Computed values

[r2SCAN+SOC] orthorhombic Cu₃BiS₂Te₂ (Cmm2): DOS within ~0.2 eV of EF = 0.360 states/eV per atom
[WC] rhombohedral In₄BAs₃Sb₂ (R3m): DOS within ~0.2 eV of EF = 0.079 states/eV per atom